Q: What does DFT-PBEsol give for perovskite CaTiO3 with 2 Na for Ca and 1 O vacancy in 8 formula units (lowest arrangement found, stress-free, space group P1) (remark: not checked against measurements)?
A: The lowest zone-center optical phonon (39-atom cell, no LO-TO splitting) is 55 cm-1 and the highest zone-center optical phonon (39-atom cell, no LO-TO splitting) is 856 cm-1.

Q: What does DFT-PBEsol give for a (111)-oriented BaTiO3/CaTiO3 perovskite superlattice (alternating blocks of 3 and 1 cation layers, unstressed cell, SG P1) (remark: not checked against measurements)?
A: The lowest zone-center optical phonon (40-atom cell, no LO-TO splitting) is 77 cm-1 and the highest zone-center optical phonon (40-atom cell, no LO-TO splitting) is 796 cm-1.